First-principles data

HSE06 ΔSCF on r2SCAN+rVV10 geometries run on α-quartz SiO2(0001) with 9.7 geminal silanols per nm², N atom (in C11H25HfN3; bonded to 2 C and Hf) of reacted HfCp(NMe2)3 (turned into C11H25HfN3 (with H2 from the slab, on O)), coverage 0.70 per nm² (remark: not checked against measurements; other products may be lower) finished: core-level N 1s binding-energy shift relative to N bonded to 2 C and Hf in gaseous HfCp(NMe2)3, a mean over 3 such atoms = 1.11 eV
DFT (PBEsol) run on ZrO2 in the tetragonal P42/nmc phase with 6.25% tin substitution on the cation sublattice, clamped to the polar phase's (111) plane at +2% biaxial strain, in its own lowest orientation, one quasi-random Zr30Sn2O64 cell (remark: the same calculation in r2SCAN+rVV10 missed its lab check; the tetragonal cell is distorted, and is tetragonal only on average) finished: orientationally averaged static dielectric constant, clamped cell = 53.9, zero-frequency out-of-plane permittivity, strain-clamped, with the fourfold axis roughly 55° from the film normal = 31.5, lowest eigenvalue of the clamped static dielectric tensor = 19.1, intermediate principal component of the static permittivity tensor (clamped) = 40.7, largest principal static relative permittivity ε^S = 101.9
r2SCAN+rVV10 run on initially unpassivated cubic TaN(100) with hydrogen adsorbed to an areal density of 15.6 atoms/nm², removal of one surface atom as NH3(g), 0.77 nm² cell (remark: not checked against measurements; a rebuilt layer, which a real surface needn't reach; an upper bound; r2SCAN+rVV10's magnetism here may be an artefact; the slab may be too thin; the starting surface has a lower form) finished: ΔE_rem (minimum over sites found, any ligands supplied by the surface) = 5.61 eV
HSE06 hybrid DFT run on V_O–F complex near the Al2O3/GaN(0001) interface, 1.1 Å into the amorphous Al2O3 from interface 2, the N face, (000-1), of GaN against Al2O3 (remark: one site in one model) finished: spin-only total magnetic moment of the supercell, charge state +1 = 0.00 Bohr magnetons, shortest bond length of the F atom, to Al, charge state +1 = 1.765 Å, IAO charge of the F atom, charge state +1 = -0.47 e
ωB97M-V/SMD//B3LYP-D4 run on fourth intermediate in the aqueous cleavage of the Si-O bond of Si(NH2)3-OSiH3 (a cluster model of silicon oxynitride) by HF with HCl, 3 further explicit waters, etchant at 1 mol/L, its parts already together, associative path; at this point: adduct finished: Wiberg bond order between the central Si and the leaving O = 0.35, charge of the central Si in Knizia's intrinsic atomic orbital scheme = 1.80 e, IAO partial charge of the leaving oxygen atom = -0.83 e, WBI(Si–F, new bond) = 0.50
PBEsol on rescaled r2SCAN geometries run on TiAl (P4/mmm), freestanding (110) thin film (t = 1.83 nm), indices of the four-atom cell, 13 atomic layers, both faces Al-terminated, 300 K, current along [001] (remark: not checked against measurements; functionals differ widely on its moments) finished: ballistic Landauer conductance per unit width at μ − EF = -0.2 eV = 14.4 G₀/nm, ballistic Landauer conductance per unit width at μ − EF = -0.1 eV = 14.4 G₀/nm, ballistic Landauer conductance per unit width at μ − EF = +0.1 eV = 14.6 G₀/nm, ballistic Landauer conductance per unit width at μ − EF = +0.2 eV = 15.3 G₀/nm
HSE06+D3(BJ) run on interstitial H near the interface of amorphous Al2O3 on monolayer WSe2, 0.4 Å into the monolayer WSe2 from interface 2, bonded to 1 O at charge +1, bonded to 1 Al at charge -1 (remark: one site in one model; includes a wider rearrangement of the stack; not converged with the cell's size; its depth differs with its charge; this method missed its lab check) finished: energy separation from the monolayer WSe2 VBM up to the (+1/-1) transition level = 1.27 eV, (+1/-1) transition level below the conduction band minimum of monolayer WSe2 = 0.48 eV, thermodynamic transition level ε(+1/-1) relative to the valence band maximum of amorphous Al2O3 = 3.47 eV, thermodynamic transition level (+1/-1), energy below the conduction band minimum of amorphous Al2O3 = 1.97 eV
harmonic transition-state theory on rev-vdW-DF2 run on cleavage of NiCl2* into NiCl* + Cl* on a δ-Ni2Si(100) slab (cell axes b < a < c) terminated by Ni and pre-covered by 5.7 I per nm², 1.05 nm² cell (remark: this method missed its lab check on clean surfaces' barriers; it may split as it lands; the barrier may be too low, as DFT didn't follow the whole path) finished: 200 °C forward rate constant, log10(k/s⁻¹) = 2.9, 300 °C forward rate constant, log10(k/s⁻¹) = 4.5, 400 °C forward rate constant, log10(k/s⁻¹) = 5.7
r2SCAN on HSE06 geometries run on diamond (C), Se_C defect, charge +1, spin 1/2, about Cs symmetry, nucleus: C with 3 C at 1.52 to 1.53 Å and 1 Se at 1.84 Å, 1.84 Å from the atom with the most spin finished: Voronoi spin population of the atom = 0.024 electrons
r2SCAN+rVV10 run on fluorinated (110) surface of rutile GeO2, with initial terminal and bridging F coverages of 5.6 and 5.6 nm⁻², respectively, after substituting 2 F for each of 0.9 O per nm², reaction O(surface) + 2 HF(g) → 2 F(surface) + H2O(g), 1.07 nm² cell (remark: not checked against measurements; a rebuilt layer, which a real surface needn't reach; sensitive to the slab's thickness) finished: cumulative average reaction energy up to this coverage, starting from zero = 0.04 eV
r2SCAN meta-GGA run on non-crystalline In-Ga oxide of metal composition In:Ga = 3:1, O atom (bonded to 3 In; 2.91 Å from the defect) at interstitial H (charge +1; as a hydroxyl; nearest metals In at 2.5 Å, In at 2.7 Å, In at 2.9 Å, In at 3.2 Å and In at 3.3 Å) (remark: such values missed their lab check; a learned potential made the glass) finished: ¹⁷O quadrupole coupling C_Q (eQV_zz/h) = 4.62 MHz, η (EFG) = 0.45
r2SCAN ΔSCF on r2SCAN+rVV10 geometries run on hydroxylated m-HfO2(-111) surface with terminal OH, bridging OH and H2O coverages of 2.3, 2.3 and 2.3 nm⁻², O atom (bonded to C, and to Hf of the surface) of intact adsorbed HCOOH, coverage 0.76 per nm² (remark: its lab check passed, but had no case like this; at best metastable, as a reacted form is lower) finished: O 1s binding energy (referenced to the vacuum level of the adsorbate-free surface, calibrated to one measured line) = 537.40 eV, O 1s core-level shift with respect to the substrate line = 2.66 eV, O 1s core-level shift excluding final-state screening, relative to the same line of the substrate = 1.37 eV, final-state component of the O 1s CLS (referenced to the substrate line) = 1.29 eV
rev-vdW-DF2 run on bare Ga2O3(010) in its β phase, ordered monolayer of the phosphonic acid C12H27O3P (R-PO(OH)2 → RPO3H* + H*, R = dodecyl, H* on a surface anion), 1.46 molecules per nm², 1 per cell (remark: this kind of calculation missed its lab check; such changes were mostly too negative; protons moved, so the layer isn't quite the equation's product) finished: WF shift vs. uncoated substrate (flat-band vacuum-level step) = 0.20 eV
PBEsol ΔSCF on r2SCAN+rVV10 geometries run on bare m-ZrO2(-111) surface, Al atom (bonded to 3 Cl, and to O of the surface) of intact adsorbed AlCl3, coverage 0.75 per nm² (remark: not checked against measurements; at best metastable, as a reacted form is lower) finished: Al 2p3/2 binding energy shift relative to Al bonded to 3 Cl in gas-phase AlCl3 = -2.90 eV
TASK on r2SCAN geometries run on Si3Ge (P-4m2) doped with bismuth to 1.9×10²⁰ cm⁻³ (0.521% of the silicon sites), ordered alloy, periodic array of neutral dopants, site beside 2 Si and 2 Ge, at the undoped r2SCAN lattice, site symmetry mm2, no spin-orbit coupling (remark: the same calculation in HSE06 missed its lab check; another form is close in energy, and other methods may prefer it; the sampled k-points may miss some valleys) finished: electron effective mass from the plasma frequency (undoped host in jellium, same n) = 0.445 mₑ, unscreened Drude plasma energy with the dopants replaced by jellium at the same free-electron density = 0.764 eV
r2SCAN on r2SCAN+rVV10 geometries run on Ir(111), with a quarter layer of O in fcc hollows (2×2), intact adsorbed CF3, coverage 0.98 per nm² (remark: a bond of the surface opens) finished: WF after adsorption = 6.07 eV
PBEsol on r2SCAN+rVV10 geometries run on a free-standing (100) film of 6 cation layers cut from polar orthorhombic (Pca21) Hf0.5Zr0.5O2, polar axis c, Hf and Zr in alternate planes, with 3 H2O taken up on each face per 26 Å² cell (remark: the same calculation in r2SCAN+rVV10 missed its lab check; the bare film is only metastable) finished: reaction energy per H2O taken up by the bare film (negative if exothermic) = -1.123 eV
r2SCAN meta-GGA run on polar orthorhombic (Pca21) ZrO2 with Pr on 6.25% of the cation sites and compensating vacancies on 1.56% of the O sites, stress-free, one quasi-random Zr30Pr2O63 cell, uniform polarization reversal through the tetragonal structure (remark: the same calculation in r2SCAN+rVV10 missed its lab check; real films switch at far lower fields) finished: intrinsic Ec from the steepest slope of the path (forward) = 7.0 MV/cm, intrinsic Ec from the steepest slope of the path (backward) = 3.5 MV/cm
r2SCAN meta-GGA run on non-crystalline In-Ga oxide of metal composition In:Ga = 1:2, O atom (bonded to 2 In and 1 Ga; 3.74 Å from the defect) at an O vacancy holding two H (charge +2; as one H on metal and a hydroxyl; the missing O was bonded to 2 In and 1 Ga; nearest metals Ga at 1.9 Å, In at 2.3 Å, In at 2.4 Å, In at 3.4 Å and Ga at 3.5 Å) (remark: not checked against measurements; a learned potential made the glass; includes a lasting rearrangement of the glass; without the cell's charged background, about 0.2 eV higher per unit of positive charge; with the core hole its sign may differ) finished: O 1s XPS binding energy shift (initial-state approximation) referenced to the mean of all O sites in the defect-free film = -0.55 eV, initial-state oxygen 1s core-electron binding energy minus that of the same atom without the defect = -0.41 eV
HISS run on cubic Y2O3 (Ia-3), Cu on Y's site, on the Y site with 6 O neighbours at a mean 2.28 Å, net spin 2 μB at charge 0 and 1 μB at charge -1, in a metastable form at charge 0 finished: mass-weighted lattice relaxation ΔQ between the 0 and -1 charge states = 2.82 amu^½ Å, maximum ionic displacement between the 0 and -1 charge states = 0.17 Å
HSE06 hybrid DFT run on interstitial C atom close to the interface between SiO2 and Si(001) (model no. 2), 1.3 Å into the Si from interface 1, bonded to 3 Si at charge +1, bonded to 3 Si at charge -2 (remark: one site in one model; its rebonding leaves an atom further out short of a bond) finished: spin-only total magnetic moment of the supercell, charge state -2 = 0.00 Bohr magnetons, shortest bond length of the C atom, to Si, charge state -2 = 1.755 Å, IAO charge of the C atom, charge state -2 = -1.21 e
r2SCAN ΔSCF on r2SCAN+rVV10 geometries run on bare Co(0001) slab, O atom (in OH; bonded to H, and to 3 Co of the surface) of the adsorbed product of the step H2O → OH* + H* (H2O dissociates at a bond to H), coverage 1.19 per nm² (remark: the product may have lower forms) finished: O 1s BE (vs. EF, one-point calibration to experiment) = 531.51 eV
PBEsol ΔSCF on HSE06 geometries run on GaN capped with SiO2 on its polar surfaces, N atom (bonded to 1 Ge at 1.79 Å and 3 Ga at 1.97 to 2.01 Å; bonded to the added Ge; 1.6 Å into the GaN from the interface at the Ga face (0001) of GaN) at a Ga dangling bond (backed by three N) with Ge in place of the Ga (charge +2; 1.2 Å into the GaN from the interface at the Ga face (0001) of GaN) in a stack (remark: atoms' shifts narrowly missed their lab check; one small model of the interface) finished: N 1s binding energy shift referenced to the average in the interior of defect-free GaN = 1.42 eV, initial-state (IS) core-level shift ΔEIS of N 1s, with the mean binding energy inside the defect-free GaN taken as zero = 1.40 eV, screening part of ΔBE(N 1s) vs. avg. BE inside defect-free GaN = 0.02 eV
optB86b-vdW run on a bilayer of HfSSe (S-Hf-Se from the bottom) in AbC AbC stacking, sites lettered from the bottom, anions in capitals (remark: not checked against measurements; sensitive to the choice of valence shells) finished: distance from the top atomic plane of the lower layer to the bottom atomic plane of the upper layer = 2.997 Å